Simulation summary

An O atom (bonded to 2 Ga and 1 Zn; 3.98 Å from the defect) at interstitial H (charge -1; as H on metal; nearest metals Ga at 1.7 Å, Zn at 1.9 Å, Ga at 2.4 Å, Ga at 2.6 Å and Ga at 3.2 Å) in amorphous InGaZnO₄ quenched at 3 K/ps was studied in r²SCAN (remark: not checked against measurements; a learned potential made the glass; usually not the lowest form at this charge; without the cell's charged background, about 0.2 eV higher per unit of positive charge; with the core hole its sign may differ), where its initial-state ΔBE(O 1s) vs. the O mean in the defect-free film equals 0.02 eV and its initial-state oxygen 1s core-electron binding energy minus that of the same atom without the defect equals -0.09 eV.